Task: estimate the DD-PBE0 on HSE06 geometries result for interstitial Au in beta-Si3N4 [P63/m] (charge -2, spin 1/2, about Cs symmetry, nucleus: N with 3 Si at 1.69 to 1.82 Å, 1.82 Å from the atom with the most spin, mean of 2 alike) (remark: this charge is never the stable one).
Answer: isotropic ¹⁴N hyperfine coupling a 25.9 MHz, axial ¹⁴N hyperfine coupling b (A∥ = a + 2b) 1.79 MHz, quadrupole coupling eQVzz/h of ¹⁴N -2.15 MHz and net spin on the atom (in its Voronoi cell) 0.048 electrons

Q: What does PBEsol on HSE06 geometries give for F replacing N (F_N) in Ga1 N1 (charge +1, spin 1/2, about Cs symmetry, nucleus: N with 4 Ga at 1.94 to 1.95 Å, 1.95 Å from the atom with the most spin, mean of 2 alike) (remark: this charge is never the stable one)?
A: The isotropic ¹⁴N hyperfine coupling a is 21.6 MHz, the axial ¹⁴N hyperfine coupling b (A∥ = a + 2b) is 2.41 MHz, the quadrupole coupling eQVzz/h of ¹⁴N is -0.17 MHz and the net spin on the atom (in its Voronoi cell) is 0.056 electrons.

Task: estimate the DD-PBE0 on HSE06 geometries result for a missing N atom neighboring H at an interstitial site (V_N–H_i) in h-BN (at the measured lattice, charge +1, spin 1/2, about Cs symmetry, nucleus: N with 3 B at 1.42 to 1.45 Å, 3.04 Å from the atom with the most spin, mean of 2 alike) (remark: this charge is never the stable one).
Answer: isotropic ¹⁴N hyperfine coupling a 2.54 MHz, axial ¹⁴N hyperfine coupling b (A∥ = a + 2b) 0.96 MHz, quadrupole coupling eQVzz/h of ¹⁴N -0.40 MHz and net spin on the atom (in its Voronoi cell) 0.015 electrons

Q: What does DD-PBE0 on HSE06 geometries give for N on O's site next to interstitial H in α-quartz SiO2 [P3221] (charge -1, spin 1/2, about C1 symmetry, nucleus: N with 1 H at 1.08 Å and 2 Si at 1.67 Å, part of the defect, 1.08 Å from the atom with the most spin) (remark: this charge is never the stable one)?
A: The isotropic ¹⁴N hyperfine coupling a is 61.5 MHz, the axial ¹⁴N hyperfine coupling b (A∥ = a + 2b) is 4.01 MHz, the quadrupole coupling eQVzz/h of ¹⁴N is -2.78 MHz and the net spin on the atom (in its Voronoi cell) is 0.088 electrons.